First-principles data

At the DFT-HSE06 level, lutetium substituting for hafnium (Lu<sub>Hf</sub>) in polar orthorhombic HfO<sub>2</sub> [Pca2<sub>1</sub>] (charge 0, spin 1/2, about C1 symmetry, nucleus: Hf with 7 O at 2.03 to 2.21 Å, 2.18 Å from the atom with the most spin) (remark: a lower, rearranged state exists; the defect's images may have set the spin's place; the electron may be partly the host's own) shows an integrated spin magnetization in the atom's Voronoi volume of -0.019 electrons, a s-orbital spin population in the atom's PAW sphere of -0.001 electrons, a p-orbital spin population in the atom's PAW sphere of -0.001 electrons and an atomic d spin population ρ<sub>d</sub> (PAW sphere) of -0.019 electrons.
According to PBEsol on HSE06 geometries, a tungsten–gallium defect pair (W<sub>Hf</sub>–Ga<sub>Hf</sub>) in ordered Hf<sub>0.5</sub>Zr<sub>0.5</sub>O<sub>2</sub> [Pc] (polar orthorhombic phase, Hf and Zr in alternate (001) planes, charge -2, spin 3/2, about C1 symmetry, nucleus: Hf with 7 O at 2.04 to 2.26 Å, 3.43 Å from the atom with the most spin) has an integrated spin magnetization in the atom's Voronoi volume of 0.013 electrons.